Simulation summary

| formula | space group | system | functional | result |
|---|---|---|---|---|
| Ga0.867Mo0.133As | F-43m | random alloy | r2SCAN meta-GGA | ΔE_f -0.3 eV/atom |
| monoclinic SeTeV | C2/m | - | r2SCAN+rVV10 | exfoliation energy 20.4 meV/Å²; exfoliation energy per atom 74 meV/atom; exfoliation energy for a more favorable stacking order 23.1 meV/Å²; N(E_F) of the monolayer 0.31 per eV per atom; monolayer work function 5.25 eV |
| Ba2Sr2Bi2O | I4/mmm | (001) surface, ending in Ba over Bi, from the bulk band edges | r2SCAN+rVV10 | IP 3.2 eV |
| CrP2Se6 | R3 | - | r2SCAN+rVV10 | exfoliation energy 17.0 meV/Å²; exfoliation energy per atom 62 meV/atom; N(E_F) of the monolayer 0.30 per eV per atom; band overlap energy of an isolated layer 0.22 eV |